formula; method; energy relative to the starting structure [eV]
In2O3: In2O3 with 2 Sn added and 3 In removed, in charge state −1, structure 6eca24; PBEsol; -0.27
HfO2: polar orthorhombic HfO2 with 2 H added, in charge state +2, structure 03d11a; PBEsol; -0.51
SiC: 4H-SiC with 3 C, 1 P and 1 H added, and 1 Si removed, in charge state +1, structure 65bd09; PBEsol; 0.05
Si: silicon with 3 B added and 2 Si removed, in charge state −1, structure 8c7cc3; PBEsol; -0.83
GaN: GaN with 1 F, 1 O and 2 H added, and 1 Ga and 1 N removed, in charge state −1, structure 3847f9; PBEsol; -5.69
C: diamond with 4 H added, in charge state −1, structure dbb8d9; PBEsol; 0.41
MoTe2: monolayer MoTe2 with 1 N, 1 O and 1 H added, and 1 Mo removed, structure 766a24; r²SCAN; -3.11
SiO2: α-quartz with 1 Ge and 3 O added, and 1 Si removed, structure 4f8055; PBEsol; -0.16